Computed values

1. second transition state in the aqueous cleavage of the Si-C bond of SiF3-CH2OH (a cluster model of a low-k film, as made or after a plasma) by acid hydrolysis with H3O⁺, 3 further explicit waters, etchant at 1 mol/L, associative path; at this point: Si-O forms, Si-C breaks and H transfer: ωB97M-V/SMD//B3LYP-D4 Wiberg bond order between the central Si and the leaving C 0.43, IAO-derived charge of the silicon center 1.98 e, intrinsic atomic orbital (IAO) charge of the departing carbon -0.42 e
2. first transition state in the aqueous cleavage of the Si-C bond of SiF3-CH2F (a cluster model of a low-k film, as made or after a plasma) by water, 3 further explicit waters, in pure water, associative path; at this point: Si-O forms and H transfer: ωB97M-V/SMD//B3LYP-D4 Wiberg bond order between the central Si and the leaving C 0.77, IAO-derived charge of the silicon center 1.99 e, intrinsic atomic orbital (IAO) charge of the departing carbon -0.38 e, WBI(Si–O, forming) 0.15
3. second transition state in the aqueous cleavage of the Si-C bond of SiF3-CH2F (a cluster model of a low-k film, as made or after a plasma) by acid hydrolysis with H3O⁺, 3 further explicit waters, etchant at 1 mol/L, associative path; at this point: 2 H transfers: ωB97M-V/SMD//B3LYP-D4 Wiberg bond order between the central Si and the leaving C 0.76, IAO-derived charge of the silicon center 1.92 e, intrinsic atomic orbital (IAO) charge of the departing carbon -0.38 e